Calculated properties

Within DFT (PBE), Zn$_2$TeSe (P$\bar{4}$m2) is found to have a V/N of 26.5 Å3/atom. A neutral Al vacancy (site 1 of 6) in TaNbMo2Al12 (Pmmm) (32-atom cell) was studied in DFT (PBEsol), where its electronic DOS in a window of about ±0.4 eV centered on the Fermi energy equals 0.227 states/eV per atom. Neutral Si on the Ge site (Si$_{\mathrm{Ge}}$) in GeSi$_2$O$_6$ (C2) (supercell size: 36 atoms, reference: pure elements) was studied in PET-OMat-S (machine-learned potential), where its defect formation energy equals -3.59 eV. Within DFT (PBEsol), Co$_3$NiCu$_2$(100) surface (C2/m) (8.3 Å thick) is found to have a magnetization M of 0.94 Bohr magnetons per atom. Within rev-vdW-DF2, neutral Te on the Ge site (Te$_{\mathrm{Ge}}$) (next to 6 Te) in SnGe$_2$SeTe$_2$ (P3m1) (24-atom host supercell) is found to have a mean outward displacement of first-shell atoms from the defect site of 0.122 angstrom and a max. displacement of host atoms of 0.205 angstrom. Within r2SCAN meta-GGA, the (001) surface of Sr2CuO4 (I4/mmm) (18.3 Å film) is found to have an electronic DOS in a window of about ±0.2 eV centered on the Fermi energy of 0.408 states/eV per atom. zincblende AlN(110) surface (7.7 Å thick) was studied in DFT (PBEsol), where its electron affinity χ equals 3.23 eV. When AlN (wurtzite, P63mc) is measured, the electron affinity is 1.9 eV (298 K). Within r2SCAN meta-GGA, LaRhGe$_3$(100) surface (I4mm) (4.4 Å thick) is found to have an electronic DOS in a window of about ±0.2 eV centered on the Fermi energy of 0.641 states/eV per atom.